Calculated properties

an O vacancy with added H near the interface of Al2O3 on Al0.25Ga0.75N(0001), 0.8 Å into the amorphous Al2O3 from interface 1, the Ga face, (0001), of Al0.25Ga0.75N against Al2O3
functional: r2SCAN
remark: one site in one model; one charge is only metastable; the passivant doesn't stay bonded at the defect; the same calculation in HSE06 missed its lab check
energy of the +2/+1 transition level relative to the valence-band edge of Al$_{0.25}$Ga$_{0.75}$N: -0.05 eV

α-cristobalite SiO$_{2}$(101) surface with 4.9 single silanol groups per nm², band of the O-H stretch of hydrogen-bonded OH bonded to Si (one mode per cell) at the reacting site after the step O-H* + MoCl5 → O-MoCl4* + HCl, 1.6 nm² per periodic cell
functional: rev-vdW-DF2
remark: not checked against measurements; the product may have lower forms
infrared intensity per cell for polarization perpendicular to the surface: 67 km/mol

surface step Al(C$_{2}$H$_{5}$)$_{3}$(ads) → Al(C$_{2}$H$_{5}$)$_{2}$(ads) + C$_{2}$H$_{5}$(ads) on Al/Co-terminated CoAl(110) with a preadsorbed CH$_{2}$CHCH$_{2}$ coverage of 2.2 nm⁻², slab cell with a surface area of 0.91 nm²
functional: harmonic transition-state theory on r²SCAN+rVV10//rev-vdW-DF2
remark: the same calculation in rev-vdW-DF2 missed its lab check on clean surfaces' barriers; an adsorbed state may be short-lived; no saddle, as the path falls straight to the products; the slab's lower magnetic state isn't used; may be too fast, as any rise to the separated fragments isn't counted
log10 of the forward rate constant in s⁻¹ at 200 °C: 11.4
log10 of the forward rate constant in s⁻¹ at 300 °C: 11.4
log10 of the forward rate constant in s⁻¹ at 400 °C: 11.4

amorphous ZrSiO4, reaction Si-O + H2 → Si-H + H-O of one molecule with one Si-O bond, at the bond with the lowest transition state found
functional: PBE0-D3(BJ) on r²SCAN+rVV10 geometries
remark: barely checked against measurements; a learned potential made the glass; probably about 0.2 eV too low, to judge by coupled cluster on molecules; the search is unsure in glasses with a metal; the attacked bond doesn't fully break
reaction barrier measured from the molecule's most stable state beside the bond: 1.35 eV

gaseous InF(NH2)2, name: diamidofluoroindium
functional: binary-encounter-Bethe (BEB) theory on G0W0 levels//ωB97X-D3(BJ)
remark: not checked against measurements
total electron-impact ionization cross section at 70 eV: 10.7 Å²
total electron-impact ionization cross section at 100 eV: 10.9 Å²
total electron-impact ionization cross section at 200 eV: 9.31 Å²
total electron-impact ionization cross section at 500 eV: 5.87 Å²
total electron-impact ionization cross section at 1000 eV: 3.67 Å²

hydroxylated α-Al2O3(1-102), with 4.1 terminal OH and 4.1 bridging OH per nm², N atom (bonded to 2 H and C, and to Al of the surface; donating 2 H bonds to O) of intact adsorbed aniline, coverage 0.82 per nm²
functional: r²SCAN+rVV10
N-H bond distance: 1.03 Å
N-C bond distance: 1.43 Å
N–Al bond length to the surface: 2.03 Å
shortest H···O distance as hydrogen-bond donor: 1.81 Å
height above the topmost non-hydrogen atom of the adsorbate-free surface: 0.3 Å

one Cl atom on free-standing monolayer h-BN with a mono-H-terminated tetravacancy (one N and its three neighbours removed, 6 terminated rim atoms), at the penetration transition state
functional: RPBE-D3(0) on r²SCAN+rVV10 geometries
net spin magnetisation: 1 Bohr magnetons

one H2O molecule on free-standing monolayer h-BN with a triangular 16-atom hole (ten B and six N) whose 12 rim atoms are replaced by O, the relaxed defect's two sides differ, and one is called the upper, in its well within the opening
functional: HSE06-D3(BJ) on r²SCAN+rVV10 geometries
theoretical Γ-point band gap (112-atom sheet supercell): 6.04 eV

EtOH adsorbed on β-Si3N4(0001) with 6.0 Si-H and 6.0 NH per nm², molecular adsorption, coverage 0.67 nm⁻²
functional: HSE06-D3//r²SCAN+rVV10
remark: not checked against measurements
binding energy to the surface (negative if bound): -0.54 eV

4H-SiC (P6$_{3}$mc), Ga substituting for Si adjacent to a C vacancy defect, 4H polytype, charge +1, on the C site with 4 Si at 1.89 Å and the Si site with 4 C at 1.89 to 1.90 Å, atom: C with 3 Si at 1.85 to 1.88 Å and 1 Ga at 1.97 Å, 2.0 Å from the defect
functional: r2SCAN
remark: the vacancy's electrons may be shared out unevenly
ground-state partial charge on carbon from Bader analysis: -2.50 e
change in C Bader charge relative to the perfect crystal: 0.27 e

one Al adatom on the Ti(0001) surface biaxially compressed by 3%
functional: transition-state theory on PBEsol
remark: not checked against measurements; the search for paths was incomplete; probably depends on the cell's size; the program warned about an electronic state; the clean slab's structure differs between functionals; only a scale, as the barrier is under 3 kT
site-to-site jump frequency per path along the easiest direction at 25 °C: 1.4e+12 s⁻¹
site-to-site jump frequency per path along the easiest direction at 100 °C: 1.7e+12 s⁻¹
site-to-site jump frequency per path along the easiest direction at 250 °C: 2.2e+12 s⁻¹
site-to-site jump frequency per path along the easiest direction at 400 °C: 2.5e+12 s⁻¹

monoclinic HfO$_{2}$ (P2$_{1}$/c), As substituting for Hf, charge state +1, free-carrier scattering neglected, defect concentration 1 × 10²⁰ cm⁻³
functional: PBEsol (partly with r²SCAN force constants) + T-matrix and Boltzmann transport
remark: the same calculation in r2SCAN missed its lab check on dopants that give free carriers; the defect's scattering is probably a little low; the host's anharmonic force constants fit less well than usual
average inverse relaxation time for phonon-defect scattering at 1.5 THz: 2.3 ns⁻¹
average inverse relaxation time for phonon-defect scattering at 2 THz: 9.2 ns⁻¹
average inverse relaxation time for phonon-defect scattering at 3 THz: 54 ns⁻¹
average inverse relaxation time for phonon-defect scattering at 4 THz: 69 ns⁻¹
average inverse relaxation time for phonon-defect scattering at 6 THz: 84 ns⁻¹
average inverse relaxation time for phonon-defect scattering at 8 THz: 140 ns⁻¹